First-principles data

P substituting for Al at the Σ5 (310)[001] symmetric tilt grain boundary in L1_2-Al$_{3}$Sc (solute concentration at the boundary of 1 atom/1.06 nm²) was studied in RPBE (remark: not checked against measurements), where its free-surface minus interface segregation energy per solute atom (Rice-Wang, negative = embrittling), with the most stable site on either fracture surface equals -0.63 eV.
(tert-butyl)(dimethylamino)dimethylsilane adsorbed on amorphous Al2O3 with 7.2 OH per nm² (1.11 nm² cell) was studied in optB88-vdW//r2SCAN+rVV10 (remark: not checked against measurements; one patch of a glass that a learned potential made; the slab has a lower form), where its non-dissociative adsorption energy (negative if bound) equals -1.25 eV.
Within HSE06 on r2SCAN+rVV10 geometries, an unsupported 6-cation-layer (101) slab cleaved from ferroelectric o-ZrO$_{2}$ (Pca21) (without surface passivation, polar axis along [001]) (remark: not checked against measurements; it may have no barrier to the lower form; only metastable; the k-mesh can miss a band edge) is found to have an ionization potential (IP) on the positive-polarization side of 5.60 eV, an ionization potential of the negatively polarized surface of 7.19 eV, an electron affinity of the positive polar surface of 1.61 eV, an EA of the negatively polarized surface of 3.20 eV and a calculated energy band gap (counting any surface states) of 3.99 eV.
Within PBEsol ΔSCF on r2SCAN+rVV10 geometries, a Cl atom (in Cl2MoO; bonded to Mo) of reacted MoOCl4 (split into Cl2MoO (on Co) and 2 × Cl (on Co)) on bare Co(0001) (coverage 1.19 per nm²) (remark: its lab check passed, but had no case like this; other products may be lower) is found to have a Cl 2p3/2 BE (vs. E$_{F}$, one-point calibration to experiment) of 198.28 eV.
a peroxide center from intrinsic hole trapping (q = +2) in amorphous indium-gallium-zinc oxide with a metal atom ratio of 1:1:4 (averaged over VBM sites) was studied in HISS (remark: a learned potential made the glass; not checked against measurements, and a related check on crystals missed), where its (0/2+) charge transition level below the CBM equals 2.15 eV and its (0/2+) charge transition level above the VBM equals 1.14 eV.
Adsorbed atomic Br on bare Cu(111) (coverage 1.14 per nm²) was studied in r2SCAN on r2SCAN+rVV10 geometries, where its electron work function (EWF) with adsorbate equals 4.89 eV.
Within PBEsol on HSE06 geometries, the model's 10 O atoms bonded to two In and one Hf in the amorphous HfO2 in a stack of HfO$_{2}$/In-terminated InP(001) (remark: atoms' shifts narrowly missed their lab check; one small model of the interface) is found to have a mean initial-state O 1s BE shift vs. the mean line inside the a-HfO$_{2}$ of 0.34 eV, a lowest value of the initial-state O 1s core-level shift (CLS) with the mean line inside the a-HfO$_{2}$ layer taken as zero of -0.04 eV and a highest initial-state contribution to the oxygen 1s binding-energy shift relative to the mean line inside the a-HfO$_{2}$ of 0.78 eV.
The vacancy-H pair (v$_\text{C}$–H$_\text{i}$) in 4H-SiC (4H polytype, charge 0, spin 1/2, on the quasi-cubic site of C, about Cs symmetry, nucleus: Si with 1 H at 1.56 Å and 3 C at 1.86 to 1.88 Å, 3.26 Å from the atom with the most spin) was studied in PBEsol on HSE06 geometries, where its Voronoi atomic spin population ρ equals 0.107 electrons.
SiH transfer from adsorbed cyclo[CH(SiH)CHCHCHCH] to the Si-terminated C49-TiSi$_{2}$(021) surface (axes a < c < b) to leave adsorbed Cp was studied in harmonic transition-state theory on RPBE//rev-vdW-DF2, where its log₁₀ of the forward rate constant k$_{f}$ (s⁻¹) at 200 °C equals 9.0, its log₁₀ of the forward rate constant k$_{f}$ (s⁻¹) at 300 °C equals 9.9, its log₁₀ of the forward rate constant k$_{f}$ (s⁻¹) at 400 °C equals 10.6 and its log10 of the reverse rate constant in s⁻¹ at 300 °C, per site at unit coverages equals 8.6.
Within rev-vdW-DF2, CCHCC adsorbed on Rh(211) (remark: this method missed its lab check) is found to have a formation energy ΔE$_{f}$ with respect to gaseous CH$_{4}$ and H$_{2}$ of 4.82 eV.
Within transition-state theory on rev-vdW-DF2//r2SCAN+rVV10 (no better than guessing on published processes), the initial uptake of (cyclopentadienyl)tris(dimethylamido)hafnium after the inhibitor 1,3-dimethylimidazol-2-ylidene (100 Pa; a full layer wherever it stays) on clean Cu(111) surface versus an a-HfO$_{2}$ surface with 6.7 OH groups per nm² (gas-phase precursor at a pressure of 10 Pa) (remark: this method missed its lab check on sticking probabilities; first steps on ideal surfaces, not a film's selectivity; one patch of a glass that a learned potential made; the limits are for a further step that takes 1 s or no time; this approach missed its lab check on selectivity; uptake on Cu(111) is rough) is found to have a lower bound on the uptake rate on Cu(111) relative to that on HfO$_{2}$ at 150 °C, as log10 of -21.0 and an upper limit of log10(R_Cu(111)/R_HfO$_{2}$) for uptake at 150 °C of -17.2.
An O atom (bonded to 2 Ga and 1 Zn; 3.77 Å from the defect) at interstitial H (charge -1; as a hydroxyl; nearest metals Zn at 2.4 Å, Ga at 2.6 Å, In at 2.6 Å, In at 2.9 Å and Zn at 3.2 Å) in amorphous InGaZnO$_{4}$ (a-InGaZnO$_{4}$) was studied in LAK on r2SCAN geometries (remark: such values missed their lab check; a learned potential made the glass; it may ionize in a larger cell; metals trap two of the electrons, and in HSE06 such forms are almost never as stable as charge +1; includes a lasting rearrangement of the glass), where its oxygen-17 quadrupolar coupling C_Q equals 3.03 MHz.
Within r2SCAN+rVV10, initially clean TiN(100) after adsorption of 11.2 H atoms per nm² (cell area 0.71 nm²) (remark: a rebuilt layer, which a real surface needn't reach) is found to have a mean QTAIM (Bader) atomic charge in the starting surface, surface N subsequently bonded to 2 added H of -1.78 e, a mean QTAIM (Bader) atomic charge of surface N in the modified surface, 2 added H attached of -1.38 e, a mean d(N–Ti) of intact back bonds, pre-modification, surface N receiving 2 added H of 2.118 Å and an avg. N-Ti back bond length, modified surface, intact bonds, surface N with 2 added H of 2.165 Å.
the aqueous-phase ligand exchange between [Hf(OH)$_{4}$(H$_{2}$O)$_{2}$] and C$_{4}$H$_{6}$O$_{6}$ yielding [Hf(C$_{4}$H$_{3}$O$_{6}$)(OH)(H$_{2}$O)$_{4}$] + H$_{2}$O (ligand, in any protonation state: L-tartrate) was studied in PBE0-D3(BJ)/SMD//B3LYP-D4 with 12 explicit outer waters (remark: not checked against measurements, and ωB97M-V/SMD's mean absolute error on binding constants is 1.8 log units), where its decadic logarithm of K$_{eq}$ at 25 °C equals 7.6.
Within RPA on r2SCAN's orbitals, Li interstitial in amorphous SiOCN with an H content of 11% (charge state q = +1, arithmetic mean over cells) (remark: not checked against measurements; the glass is a bond-switching model; from 1 of 3 cells) is found to have an E$_{m}$ − E$_{m}$(r2SCAN) for migration 10 Å from the lowest site of 0.04 eV.
The band of the bend of OH bonded to Si (the lower in wavenumber of 2 such; 2 modes per cell) at the reacting site after the step O-HfCl3* + N2H4 → O-HfCl2(NHNH2)* + HCl (earlier: HfCl4 binds at O-H and loses Cl as HCl) on α-cristobalite SiO2(101) with 4.9 single silanols per nm² (1.6 nm² cell) was studied in GGA-PBEsol (remark: such values missed their lab check in r2SCAN+rVV10; the product may have lower forms; less sure, as it couples to atoms that were held), where its intensity-weighted harmonic frequency ΣI_iω_i/ΣI_i equals 809 cm⁻¹.
Hf(NMe2)4 adsorbed on bare rutile TiO2(110) (coverage 0.87 per nm², reacted: split into HfC6H18N3 (on O and Ti) and C2H6N (on Ti), 1 Hf-N bond opened) was studied in rev-vdW-DF2//r2SCAN+rVV10 (remark: not checked against measurements; depends on the slab's thickness; other products may be lower), where its reactive adsorption energy E$_{ads}$ vs. gas-phase adsorbate (more negative = stronger binding) equals -3.54 eV.
gaseous Sb(SH)2 (name: bis(sulfanyl)antimony) was studied in B2GP-PLYP-D3(BJ)//ωB97X-D3(BJ) (remark: not checked against measurements), where its vertical IP equals 7.33 eV, its adiabatic ionization energy equals 7.24 eV, its EA_v equals 1.16 eV, its adiabatic electron affinity (AEA) equals 1.79 eV and its vertical photodetachment energy of the anion equals 1.94 eV.
Within RPBE//rev-vdW-DF2, V8N [P42/mnm] (remark: not checked against measurements) is found to have an enthalpy of formation at 298 K from solid V and N$_{2}$ gas at 1 bar (harmonic approximation) of -0.293 eV atom⁻¹.
the gas-phase reaction MoCl5 + SiH(OSiH3)3 → Mo(Si(OSiH3)3)Cl4 + HCl (second reactant: a molecular model of a hydride; surface modeled: silica) was studied in ωB97X-D3(BJ), where its bond length r(Mo–Cl) (reactant 1, reacting bond) equals 2.28 Å, its Mayer bond order in reactant 1 of the Mo–Cl bond involved in the reaction equals 1.13, its Hirshfeld charge of Mo in the first reactant equals 0.65 e, its length of the hydrogen–silicon bond that reacts in the second reactant equals 1.47 Å and its Mayer bond order in reactant 2 of the H–Si bond involved in the reaction equals 0.97.
Within r2SCAN+rVV10, the etch step F2(g) → F (on a further Si) + F (on its neighbour Si and a further Si), with the surface's Si-Si parted (the first reaction of F2 near the Ge-Si back bond of (*Si)2GeF2; once the site has reacted with 1 F2; Ge in place of the reacting Si atom) on Si(100) 2×1 with both atoms of every dimer bearing one F (cell area 1.18 nm²) (remark: the saddle may be that of another motion) is found to have a F-F interatomic distance at the saddle point, a bond the reaction breaks of 1.40 Å and a ν$_{imag}$ of the transition state (lower bound) of 59 cm⁻¹.
The F-vacancy pair (FO–VGa) in β-Ga$_{2}$O$_{3}$ (lowest-energy structure taken separately for each charge) was studied in r²SCAN (remark: not checked against measurements), where its relaxation volume (charge state -2, electron reservoir at the VBM) equals -0.8 Å3, its defect relaxation volume in charge state -2 at E$_{F}$ = E$_{CBM}$ equals -15.2 Å3, its slope of defect formation energy vs. (001) biaxial tensile strain, charge state -2, Fermi level at VBM equals 153 meV/% and its dE_f/dε (uniaxial stress ∥ [100], tensile ε > 0, q = -2, E$_{F}$ = E$_{VBM}$) equals -63 meV/%.
Within r²SCAN, vacancy-trapped chlorine in cubic W [Im-3m] (Cl coordinated by 9 W, vacancy formation energy included, Cl referenced to gas-phase Cl$_{2}$) (remark: not checked against measurements) is found to have a dissolution energy neglecting zero-point vibrations of 4.52 eV and a solution energy E$_{sol}$ including zero-point energy of 4.54 eV.
Within r²SCAN, an O atom (bonded to 3 In; 3.93 Å from the defect) at an O vacancy holding one H (charge -1; as H on metal; the missing O was bonded to 2 In and 1 Zn; nearest metals In at 2.0 Å, Zn at 2.3 Å, In at 2.5 Å, Ga at 2.8 Å and Ga at 3.4 Å) in amorphous indium gallium zinc oxide with an atomic ratio of In:Ga:Zn = 3:2:1 (remark: not checked against measurements; a learned potential made the glass; it may ionize in a larger cell; metals trap two of the electrons, and in HSE06 such forms are almost never as stable as charge +1; without the cell's charged background, about 0.2 eV higher per unit of positive charge; with the core hole its sign may differ) is found to have an O 1s XPS binding energy shift (initial-state approximation) referenced to the mean of all O sites in the defect-free film of -0.47 eV and an initial-state chemical shift of the O 1s XPS binding energy from the same atom's defect-free value of 0.13 eV.